compound; space group; system; theory; remark; result
La2Rh3Ge; No. 166; V_Ge⁰ defect, cell size N_atoms = 24; r2SCAN; -; density of states N(E) averaged over approximately EF ± 0.4 eV 0.449 states/eV per atom
YPtAs; No. 194; La_Y defect (site 1 of 2), 1 in every 12 substituted; HSE12s; -; density of states N(E) averaged over approximately EF ± 0.4 eV 0.208 states/eV per atom
Fe5Co3B8; No. 6; V_B⁰ defect (site 6 of 8), cell size N_atoms = 32; HSEsol; -; "density of states N(E) averaged over approximately EF ± 0.4 eV 0.254 states/eV per atom; near-EF spin polarization -15.08 %; M_tot per cell 29.22 μ_B; largest atomic spin magnetic moment 2.711 μ_B"
Co6NiAgCu4; No. 8; -; HSE06; -; "density of states N(E) averaged over approximately EF ± 0.4 eV 0.310 states/eV per atom; near-EF spin polarization -25.97 %; largest atomic spin magnetic moment 2.332 μ_B; Co3AgCu2–Co3NiCu2 mixing energy (Amm2 endmembers as reference) 26.38 meV per atom"
Hf3Ti2VN6; No. 156; -; PBEsol; -; density of states N(E) averaged over approximately EF ± 0.4 eV 0.449 states/eV per atom
Pt4Ni3; R3; neutral Ni-on-Pt antisite (site 1 of 2), 28-atom cell; PBEsol; -; "density of states N(E) averaged over approximately EF ± 0.4 eV 1.493 states/eV per atom; near-EF spin polarization -39.84 %; M_tot per cell 13.81 μ_B; largest atomic spin magnetic moment 0.765 μ_B"
Nb3WSe8; No. 8; -; OFR2; -; density of states N(E) averaged over approximately EF ± 0.4 eV 0.566 states/eV per atom
Sr2Au2Ge3; No. 11; V_Ge⁰ defect (3-fold site), cell size N_atoms = 28; PBEsol; -; density of states N(E) averaged over approximately EF ± 0.4 eV 0.382 states/eV per atom
Ca2In; No. 62; -; r2SCAN; -; density of states N(E) averaged over approximately EF ± 0.4 eV 0.715 states/eV per atom
MoCuAl2; Cmmm; -; LDA; -; density of states N(E) averaged over approximately EF ± 0.4 eV 0.397 states/eV per atom
Cr4FeAl6; Immm; -; r2SCAN; not the ground state; "density of states N(E) averaged over approximately EF ± 0.4 eV 0.430 states/eV per atom; near-EF spin polarization -17.12 %; largest atomic spin magnetic moment 3.082 μ_B"
Mn2ZnC; No. 194; V_Mn⁰ defect, cell size N_atoms = 32; HSE06; -; "density of states N(E) averaged over approximately EF ± 0.4 eV 0.301 states/eV per atom; near-EF spin polarization -19.36 %; M_tot per cell 41.38 μ_B; largest atomic spin magnetic moment 3.048 μ_B"
Mg4Zn3; No. 191; V_Mg⁰ defect (14-fold site), cell size N_atoms = 42; HSE06; -; density of states N(E) averaged over approximately EF ± 0.4 eV 0.298 states/eV per atom
Ba4PoI4; C2/m; -; r2SCAN; -; density of states N(E) averaged over approximately EF ± 0.4 eV 0.459 states/eV per atom
1T-TaS2; P-3m1; -; v2-sregTM; doubtful: the cell's symmetry or starting geometry may have kept it from a lower structure; density of states N(E) averaged over approximately EF ± 0.4 eV 0.469 states/eV per atom
MgLa2Cu3Zn4; No. 115; -; r2SCAN; -; density of states N(E) averaged over approximately EF ± 0.4 eV 0.692 states/eV per atom